Computed values

Calculations on a surface Cu atom (bonded to 8 Cu, and to Cl of the adsorbate; 0.1 Å above the adsorbate-free surface's top heavy atom) beside intact adsorbed MoO2Cl2 on bare Cu(100) (coverage 0.99 per nm²) with r²SCAN ΔSCF on r²SCAN+rVV10 geometries (remark: its lab check passed, but had no case like this; at best metastable, as a reacted form is lower) yield a Cu 2p3/2 BE (vs. E$_F$, one-point calibration to experiment) of 932.49 eV, a ΔE$_B$(Cu 2p3/2) relative to the substrate line of -0.31 eV, a ΔBE_initial(Cu 2p3/2) vs. substrate peak of -0.50 eV and a final-state (screening) contribution to the Cu 2p3/2 binding energy shift from the substrate line of 0.19 eV.